Compound; Space group; System; Theory; Remark; Result
AgPd3Ti2; P4mm, #99; -; r2SCAN; -; "unit cell dimension a 3.300 Å; c-axis lattice parameter 8.625 Å"
RuRb2I6; Fm-3m, #225; (1 1 1) slab, 19.1 Å thick film; r2SCAN+rVV10; doubtful: it includes the strain energy of another functional's geometry; surface energy σ 0.15 J m⁻²
KCNSe; P21/c; (010) surface, 3.7 Å film; HSE06; -; surface energy σ 0.11 J m⁻²
Hg6SSe5; P1; I substituting for Se (site 5 of 5), 1 in 10; r2SCAN+SOC; doubtful: it includes the strain energy of another functional's geometry; energy of substitution 0.18 eV
PtVB; Cmcm, #63; (0 0 1) slab, 5.8 Å thick film; r2SCAN; -; DOS within ~0.2 eV of E_F 0.721 states/eV per atom
HfS3; P2_1/m, #11; Bi substituting for S (site 3 of 3), 1 in every 24 substituted; HSE06+D3(BJ); -; "calculated electronic gap between occupied and empty levels 0.494 eV; total spin moment per cell 1 μ_B; max. atomic spin moment m_s 0.280 μ_B"
Ti4La3CaO12; Pm, #6; -; HSE06; -; DOS within ~0.4 eV of E_F 0.295 states/eV per atom
W2Cr3Sc; Cm, #8; -; HSE06; -; ΔH_f 0.80 eV/atom